BeZnTe2 [P-4m2] by WC (remark: doubtful: it includes the strain energy of another functional's geometry) => E_mix (ref. ZnTe and BeTe, both F-43m) 18.63 meV atom⁻¹